First-principles data

a-In-Ga-Zn-O (In:Ga:Zn = 2:3:1) containing an H_i defect, charge -1, as a hydroxyl whose O is bonded to Zn at 2.02 Å, In at 2.29 Å, In at 2.34 Å, with the next O 1.66 Å from H
functional: DFT (r2SCAN)
remark: a learned potential made the glass; this method's wavenumbers just missed their lab check
harmonic wavenumber of the O–H stretching mode: 3255 cm-1
O-H bond length: 0.985 Å
Bader atomic charge of H: 0.58 e